Computed values

Formula  Symmetry  Case  Functional  Mean distance from Ru to its 8 nearest neighbours [Å]
orthorhombic Al5Ru3Co3Ge  Cmm2, #35  periodic 1/1 multilayer  DFT-PBEsol  2.547